We ran transition-state theory on rev-vdW-DF2//r2SCAN+rVV10 on the reaction AlHMe2 → C2H6Al* + H* (by C-H scission, on the surface's metal atoms; AlHMe2 = hydridodimethylaluminium) at a full inhibitor layer of aniline (bound by aniline → C6H6N* + ½ H2; 4.5 per nm²) on clean (100)-oriented TiN surface (supercell area 1.78 nm², p$_{gas}$ = 10 Pa) (remark: not checked against measurements; an unconfirmed saddle; assumes that the H is carried off; other bonds change too; with estimated vibrations) and found that its log₁₀ of the net reaction rate per surface site (s⁻¹) at 150 °C, side reactions ignored is -26.2, its log₁₀ of the net reaction rate per surface site (s⁻¹) at 250 °C, side reactions ignored is -21.6 and its log₁₀ of the net reaction rate per surface site (s⁻¹) at 350 °C, side reactions ignored is -18.5. We ran transition-state theory on r2SCAN+rVV10 on the reaction Ru(PhEt)(Et-chd·H)* + H2 → Ru(Et-chd·H)(H2)* + PhEt (with further changes of bonds) on amorphous HfO$_{2}$ surface with OH groups at a density of 6.7 nm⁻², following the adsorption step Ru(PhEt)(Et-chd) + O-H* → O-Ru(PhEt)(Et-chd·H)* (supercell area 1.19 nm², p$_{gas}$ = 10 Pa) (remark: not checked against measurements; a lower path may exist; one patch of a glass that a learned potential made; other bonds change too; the precursor's own reaction is doubtful; the saddle covers only part of the step; with estimated vibrations) and found that its log₁₀ of the net reaction rate per surface site (s⁻¹) at 150 °C, side reactions ignored is -11.1, its log₁₀ of the net reaction rate per surface site (s⁻¹) at 250 °C, side reactions ignored is -8.4, its log₁₀ of the net reaction rate per surface site (s⁻¹) at 350 °C, side reactions ignored is -6.6 and its log₁₀ of the net reaction rate per surface site (s⁻¹) at 450 °C, side reactions ignored is -5.3. We ran transition-state theory on optB88-vdW//r2SCAN+rVV10 on the reaction Ru(tmm)(CO)3 → Ru(tmm)(CO)2* + CO (Ru(tmm)(CO)3 = tricarbonyl(trimethylenemethane)ruthenium) at a full inhibitor layer of (dimethylamino)dimethyl(octyl)silane (bound by SiMe2(nOct)(NMe2) + H* → SiC10H23* + C2H7N; 2.8 per nm²) on amorphous SiO2 with 4.1 OH per nm² (1.45 nm² cell, gas at 10 Pa) (remark: not checked against measurements; from a constrained structure, not a true saddle; one patch of a glass that a learned potential made; the final products' energy is unknown; the slab has a lower form; with estimated vibrations) and found that its log₁₀ of the net reaction rate per surface site (s⁻¹) at 150 °C, side reactions ignored is -43.1, its log₁₀ of the net reaction rate per surface site (s⁻¹) at 250 °C, side reactions ignored is -35.2 and its log₁₀ of the net reaction rate per surface site (s⁻¹) at 350 °C, side reactions ignored is -29.8. We ran transition-state theory on rev-vdW-DF2//r2SCAN+rVV10 on the reaction Hf(OtBu)4 → Hf(OtBu)3* + OtBu* (Hf(OtBu)4 = tetrakis(tert-butoxo)hafnium) at a full inhibitor layer of butanethiol (bound by BuSH → C4H9S* + ½ H2; 6.1 per nm²) on clean tungsten (110) surface (supercell area 1.48 nm², p$_{gas}$ = 10 Pa) (remark: not checked against measurements; a surface atom is drawn up, over an unknown barrier; from a constrained structure, not a true saddle; the final products' energy is unknown; with estimated vibrations) and found that its log₁₀ of the net reaction rate per surface site (s⁻¹) at 150 °C, side reactions ignored is -123.4, its log₁₀ of the net reaction rate per surface site (s⁻¹) at 250 °C, side reactions ignored is -101.2 and its log₁₀ of the net reaction rate per surface site (s⁻¹) at 350 °C, side reactions ignored is -86.1.